{"compound": "Nb3O12PbRbW", "space_group": "R3m", "method": "G0W0@r²SCAN (with r²SCAN's spin-orbit coupling added)", "computed lowest direct G₀W₀ quasiparticle gap including SOC [eV]": 3.75, "lowest direct bandgap relative to the fundamental bandgap (one-shot GW with spin-orbit interaction) [eV]": 0.02}
{"compound": "BaSrGaSbO6", "space_group": "F-43m", "method": "HSE", "computed VBM–CBM gap [eV]": 2.62}
{"compound": "GaGe3Hf4Te4", "space_group": "P-42m", "method": "r²SCAN", "density [g/cm3]": 8.85, "ΔE vs. competing phases [meV atom⁻¹]": 17, "crystal binding energy relative to isolated atoms [eV atom⁻¹]": 4.82, "DOS at EF [per eV per atom]": 0.27}
{"compound": "YMnTe4", "space_group": "P4/nmm", "system": "transition: Néel", "method": "r²SCAN+rVV10 fit to orders", "T_N^MF (total-energy mapping) [K]": 1226, "Curie–Weiss temperature ΘCW from exchange parameters fitted to magnetic orderings [K]": -2117, "width of the magnon spectrum from mapping the energies of magnetic orders onto a spin model [meV]": 127, "magnon velocity vm by energy-mapping analysis [km/s]": 38.5}
{"compound": "MgO8Sb2Ti", "space_group": "Cmmm", "system": "temperature: 300, grain: 20", "method": "Boltzmann equation in PET-MAD, on a structure that the potential relaxed and DFT didn't", "ratio of coherences' conductivity κC to total lattice thermal conductivity at 300 K (Boltzmann equation, machine-learned force field) [%]": 1.74, "proportion of heat-carrying phonon scattering due to 4-phonon interactions at 300 K (Peierls-Boltzmann equation, machine-learning force field) [%]": 3.4, "phonon MFP at 50% of cumulative κL at 300 K from the Boltzmann transport equation with an MLIP [nm]": 58.3, "aa component of the lattice thermal conductivity tensor at 300 K (phonon Boltzmann equation, ML interatomic potential) [W/mK]": 15.15, "MLIP-BTE κl ∥ b at 300 K [W/mK]": 22.10, "lattice thermal conductivity along [001] at 300 K obtained by solving the BTE with MLIP force constants [W/mK]": 28.96}
{"compound": "N3ScTi2", "space_group": "P-3m1", "method": "GGA-PBEsol", "resistivity of a square wire of width 8 nm at 300 K [micro-ohm cm]": 29.8}
{"compound": "Li2Mo2O9Zn2", "space_group": "P-3c1", "system": "(10-11) surface", "method": "r²SCAN", "remark": "perhaps lowered by a distortion", "γ_surf [J m-2]": 0.61}
{"compound": "CaTaNbO6", "space_group": "Pna21", "method": "r²SCAN", "formation energy from the elements [eV atom⁻¹]": -3.21}
{"compound": "chromium dioxide", "space_group": "Pbca", "method": "r²SCAN+U", "shear modulus [GPa]": 107, "E [GPa]": 275}
{"compound": "Li3Mn4As4", "space_group": "P-42m", "system": "double counting: fixed, bands: r2scan, kelvin: 600, wavelength: 5000", "method": "r²SCAN+DMFT at 600 K with no U on the anions and a fixed double counting, paramagnetic, from the conductivity under 0.5 eV", "DMFT plasma frequency from the optical conductivity below 0.5 eV [eV]": 1.92}
{"compound": "B4BaRe4", "space_group": "P4_2/n", "method": "r²SCAN", "net magnetic moment μ [μB/atom]": 0.00}
{"compound": "LiTiAl2", "space_group": "I4/mmm", "method": "r²SCAN", "net magnetic moment μ [μB/atom]": 0.00}
{"compound": "BO4V", "space_group": "I-4", "system": "temperature: 300", "method": "Boltzmann equation in r²SCAN+U", "average phonon linewidth-to-frequency ratio at 300 K from the Boltzmann transport equation with r2SCAN+U [%]": 8.90}
{"compound": "MoN3Pr", "space_group": "I4_1", "method": "r²SCAN", "remark": "4f levels left out", "computed VBM–CBM gap [eV]": 1.06}
{"compound": "HgTe3", "space_group": "C2", "method": "r²SCAN", "formation energy from the elements [eV atom⁻¹]": -0.07}
{"compound": "N32Sc15Ti16", "space_group": "P-4m2", "method": "r²SCAN", "bulk modulus B0 [GPa]": 246}
{"compound": "Bi2LaPd2Sc", "space_group": "R3m", "method": "GGA-PBEsol", "V/N [Å^3/atom]": 24.4}
{"compound": "Cu3NaSe4Ti", "space_group": "P-43m", "system": "temperature: 300", "method": "Boltzmann equation in PET-MAD, on a structure that the potential relaxed and DFT didn't", "isotropic average of the lattice thermal conductivity κl at 300 K from MLP-based BTE calculations [W/mK]": 1.77, "highest principal lattice thermal conductivity at 300 K from the Peierls–Boltzmann equation with a machine-learned force field [W/mK]": 1.77, "MLIP-BTE phonon thermal conductivity at 300 K, minimised over all directions [W/mK]": 1.77, "lattice thermal conductivity anisotropy ratio κ_max/κ_min at 300 K (BTE, machine-learned potential)": 1.00, "orientation-averaged phonon thermal conductivity at 300 K excluding phonon-isotope scattering (BTE with MLIP force constants) [W/mK]": 1.79, "average phonon broadening relative to mode frequency at 300 K from the BTE with a machine-learning force field [%]": 3.44}
{"compound": "Nb3C2H", "space_group": "Immm", "method": "r²SCAN", "ω_log (r2SCAN) [meV]": 29.4, "London magnetic penetration depth of the defect-free crystal from r2SCAN [nm]": 55, "ξ0 (clean limit, r2SCAN) [nm]": 3550, "λ⟨ω²⟩ (r2SCAN) [meV²]": 633, "μ₀H_c(0 K) [mT]": 1}
{"compound": "S6Ta2Zr", "space_group": "P-31m", "method": "r²SCAN+rVV10", "ωp (E ∥ a) [eV]": 4.22, "plasma frequency along the b axis [eV]": 4.22, "plasma energy along the c direction [eV]": 1.29, "ωp (maximum over directions) [eV]": 4.22}
{"compound": "AsS3Sc", "space_group": "Cmc2_1", "method": "HSE", "computed minimum vertical gap between the valence and conduction bands [eV]": 2.12}
{"compound": "HfTi3W2Al2", "space_group": "Pn-3m", "method": "r²SCAN", "V/N [Å^3/atom]": 16.6}
{"compound": "NaNbO6TiY", "space_group": "P2_1", "method": "r²SCAN+rVV10", "spin polarization P of the electric current (P < 0 for minority spin) [%]": 100, "rms electron velocity at the Fermi level [10⁵ m/s]": 1.85, "minimum plasma energy ħω_p over all directions [eV]": 1.31, "resistivity–MFP product [10⁻¹⁶ Ω m²]": 45.6, "resistivity–mean free path product along the most favorable axis [10⁻¹⁶ Ω m²]": 32.1, "ρ × λ (worst-case axis) [10⁻¹⁶ Ω m²]": 68.3}
{"compound": "Ba3P5Pr4", "space_group": "P-3m1", "method": "r²SCAN+rVV10", "density [g/cm3]": 4.63, "ΔE vs. competing phases [meV atom⁻¹]": 37, "DOS at EF [per eV per atom]": 0.13}